First-principles data

Crystal	Space group	Method	Result
Ba-Zn-Al compound Ba2Zn3Al5	P-4m2, no. 115	r²SCAN	distance between the nearest zinc and aluminum atoms 2.64 angstrom; first-neighbor distance r(Zn–Zn) 2.64 angstrom; first-neighbor distance r(Al–Al) 2.72 angstrom; distance between the nearest barium and aluminum atoms 3.44 angstrom
sodium magnesium manganese oxide Na3MgMn2O6	P1, no. 1	r²SCAN+U	distance between the nearest manganese and oxygen atoms 1.89 angstrom; distance between the nearest magnesium and oxygen atoms 2.05 angstrom; distance between the nearest sodium and oxygen atoms 2.27 angstrom
La-Y-Au compound LaY2Au6	Immm, no. 71	r²SCAN	first-neighbor distance r(Au–Au) 2.75 angstrom; distance between the nearest yttrium and gold atoms 3.00 angstrom; distance between the nearest lanthanum and gold atoms 3.05 angstrom
Mn3CoNi12	P4/mmm	r²SCAN	distance between the nearest cobalt and nickel atoms 2.45 angstrom; first-neighbor distance r(Ni–Ni) 2.45 angstrom; distance between the nearest manganese and nickel atoms 2.50 angstrom
Y-Sc-Zn compound YSc2Zn9	R-3m, no. 166	r²SCAN	first-neighbor distance r(Zn–Zn) 2.57 angstrom; distance between the nearest scandium and zinc atoms 3.00 angstrom; distance between the nearest yttrium and zinc atoms 3.03 angstrom
Sr-Cu-Ga compound Sr2CuGa	P21/m, no. 11	r²SCAN	distance between the nearest copper and gallium atoms 2.45 angstrom; distance between the nearest strontium and copper atoms 3.10 angstrom
C15H12BrNO	P21, no. 4	r²SCAN+rVV10	distance between the nearest hydrogen and nitrogen atoms 1.01 angstrom; distance between the nearest carbon and hydrogen atoms 1.08 angstrom; distance between the nearest carbon and oxygen atoms 1.24 angstrom; first-neighbor distance r(C–C) 1.34 angstrom; distance between the nearest carbon and nitrogen atoms 1.36 angstrom; distance between the nearest carbon and bromine atoms 1.91 angstrom
La2Rh5ZnB2	P4/mbm	r²SCAN	distance between the nearest rhodium and boron atoms 2.25 angstrom; distance between the nearest lanthanum and boron atoms 2.77 angstrom; distance between the nearest rhodium and zinc atoms 2.80 angstrom
LiSr2TcN4	P21/m	r²SCAN	distance between the nearest technetium and nitrogen atoms 1.80 angstrom; distance between the nearest lithium and nitrogen atoms 1.98 angstrom; distance between the nearest strontium and nitrogen atoms 2.62 angstrom
calcium palladium silicide Ca2Pd4Si3	Cmce, no. 64	r²SCAN	distance between the nearest palladium and silicon atoms 2.46 angstrom; distance between the nearest calcium and palladium atoms 2.95 angstrom
Ni-Ir compound Ni2Ir	C2/m, no. 12	r²SCAN	distance between the nearest nickel and iridium atoms 2.53 angstrom; first-neighbor distance r(Ni–Ni) 2.53 angstrom
Sc-Al compound Sc5Al4	C2/m, no. 12	r²SCAN	first-neighbor distance r(Al–Al) 2.57 angstrom; distance between the nearest scandium and aluminum atoms 2.85 angstrom
TiW3(PO4)6	P1, no. 1	r²SCAN+U	distance between the nearest phosphorus and oxygen atoms 1.50 angstrom; distance between the nearest tungsten and oxygen atoms 1.88 angstrom; distance between the nearest titanium and oxygen atoms 1.91 angstrom
La-Co-Ru compound La2CoRu	P21/m, no. 11	r²SCAN	distance between the nearest cobalt and ruthenium atoms 2.41 angstrom; distance between the nearest lanthanum and cobalt atoms 3.01 angstrom
Ti-V compound Ti4V	P-1, no. 2	r²SCAN	distance between the nearest titanium and vanadium atoms 2.61 angstrom; first-neighbor distance r(Ti–Ti) 2.81 angstrom
Eu2ZnCoO2Se2	P3m1, no. 156	r²SCAN	distance between the nearest cobalt and oxygen atoms 1.89 angstrom; distance between the nearest zinc and oxygen atoms 1.90 angstrom; distance between the nearest europium and oxygen atoms 2.34 angstrom; distance between the nearest cobalt and selenium atoms 2.44 angstrom; distance between the nearest zinc and selenium atoms 2.48 angstrom
La-Ir-Sn compound La2IrSn	Cmcm, no. 63	r²SCAN	distance between the nearest iridium and tin atoms 2.82 angstrom; distance between the nearest lanthanum and iridium atoms 2.86 angstrom
Zr-Ta-Ru compound ZrTaRu	Cmcm, no. 63	r²SCAN	distance between the nearest tantalum and ruthenium atoms 2.75 angstrom; distance between the nearest zirconium and ruthenium atoms 2.80 angstrom
sodium thallium indium oxide Na3Tl2InO6	C2/m, no. 12	r²SCAN	distance between the nearest indium and oxygen atoms 2.21 angstrom; distance between the nearest thallium and oxygen atoms 2.30 angstrom; distance between the nearest sodium and oxygen atoms 2.42 angstrom
Zr6MnIr5	Cmmm	r²SCAN	distance between the nearest zirconium and iridium atoms 2.81 angstrom; distance between the nearest zirconium and manganese atoms 2.85 angstrom
La-Cu-In-Sn compound LaCu2InSn	P4/nmm, no. 129	r²SCAN	distance between the nearest copper and tin atoms 2.54 angstrom; distance between the nearest copper and indium atoms 2.67 angstrom; distance between the nearest lanthanum and tin atoms 3.37 angstrom
rubidium copper osmium chloride RbCu2OsCl8	P-1, no. 2	r²SCAN+U+rVV10	distance between the nearest copper and chlorine atoms 2.25 angstrom; distance between the nearest osmium and chlorine atoms 2.29 angstrom; distance between the nearest rubidium and chlorine atoms 3.30 angstrom
zirconium titanium arsenide Zr3TiAs4	P3m1, no. 156	r²SCAN	distance between the nearest titanium and arsenic atoms 2.55 angstrom; distance between the nearest zirconium and arsenic atoms 2.67 angstrom
Ac3Ta2O2N5	I4/mmm, no. 139	r²SCAN	distance between the nearest tantalum and nitrogen atoms 2.00 angstrom; distance between the nearest tantalum and oxygen atoms 2.28 angstrom; distance between the nearest actinium and oxygen atoms 2.52 angstrom; distance between the nearest actinium and nitrogen atoms 2.67 angstrom
Tl2ZrCl5F	I4mm, no. 107	r²SCAN+rVV10	distance between the nearest zirconium and fluorine atoms 1.95 angstrom; distance between the nearest zirconium and chlorine atoms 2.47 angstrom; distance between the nearest thallium and chlorine atoms 3.42 angstrom
scandium tantalum carbide ScTa4C4	I4/m, no. 87	r²SCAN	distance between the nearest tantalum and carbon atoms 2.10 angstrom; distance between the nearest scandium and carbon atoms 2.28 angstrom
LiBa4Np3O12	Im-3m	r²SCAN	distance between the nearest neptunium and oxygen atoms 2.01 angstrom; distance between the nearest lithium and oxygen atoms 2.32 angstrom; distance between the nearest barium and oxygen atoms 3.07 angstrom
KNaOsCl6	P312	r²SCAN+rVV10	distance between the nearest osmium and chlorine atoms 2.34 angstrom; distance between the nearest sodium and chlorine atoms 2.75 angstrom; distance between the nearest potassium and chlorine atoms 3.07 angstrom
Ni2RuPdAl4	R-3m	r²SCAN	distance between the nearest nickel and aluminum atoms 2.50 angstrom; distance between the nearest ruthenium and aluminum atoms 2.53 angstrom; distance between the nearest palladium and aluminum atoms 2.56 angstrom
thallium mercury rhenium chloride Tl2HgReCl8	P-1, no. 2	r²SCAN+rVV10	distance between the nearest mercury and chlorine atoms 2.30 angstrom; distance between the nearest rhenium and chlorine atoms 2.36 angstrom; distance between the nearest thallium and chlorine atoms 3.11 angstrom
Hf-Fe-Ru compound Hf5FeRu4	P4/mmm, no. 123	r²SCAN	distance between the nearest hafnium and iron atoms 2.74 angstrom; distance between the nearest hafnium and ruthenium atoms 2.78 angstrom
Cu-Ag-Zn compound CuAg5Zn2	Amm2, no. 38	r²SCAN	distance between the nearest silver and zinc atoms 2.73 angstrom; distance between the nearest copper and silver atoms 2.77 angstrom; first-neighbor distance r(Ag–Ag) 2.78 angstrom